Simulation summary

Calculations on the metal atom (of those within 4 Å) whose 1s level changes most at interstitial H (charge +1) in a-GaZnO (Ga:Zn = 5:1) with HSE06 on r²SCAN geometries (remark: such values missed their lab check; a learned potential made the glass; some sites include a lasting rearrangement of the glass) yield an average of abs(C_Q) for zinc-67 over the 3 sites where it is bound to 5 O of 13.5 MHz, a mean absolute ⁷¹Ga NQCC (C_Q) across 22 sites where that atom is Ga of 20.6 MHz, a minimum magnitude of C_Q(⁷¹Ga) over 22 such Ga sites of 10.3 MHz, a maximum absolute ⁷¹Ga quadrupolar coupling constant C_Q among 22 sites where that atom is Ga of 33.8 MHz, a 1σ variability of the ⁷¹Ga QCC magnitude (C_Q) among 22 Ga sites of 6.7 MHz and a mean abs. C_Q(⁷¹Ga), 16 GaO_4 sites of 22.0 MHz.
With LAK on r²SCAN geometries, we obtain for the metal atom (of those within 4 Å) whose 1s level changes most at interstitial H (charge +1) in non-crystalline In–Ga–Zn oxide with [In]:[Ga]:[Zn] = 3:1:2 (remark: such values missed their lab check; a learned potential made the glass; some sites include a lasting rearrangement of the glass) an arithmetic mean of the unsigned ⁶⁷Zn quadrupole couplings C_Q (eQV_zz/h) at 11 such zinc sites of 22.3 MHz, a ⁶⁷Zn C_Q magnitude (min of 11 Zn sites) of 8.2 MHz, a ⁶⁷Zn NMR quadrupolar coupling magnitude abs(C_Q), highest of 11 Zn sites of 28.1 MHz, a variability (1 SD) in the magnitude of the ⁶⁷Zn QCC (C_Q) across 11 Zn-occupied sites of 5.8 MHz, an average of abs(C_Q) for zinc-67 over the 7 sites where it is bound to 4 O of 24.0 MHz and an average of abs(C_Q) for zinc-67 over the 4 sites where it is bound to 5 O of 19.1 MHz.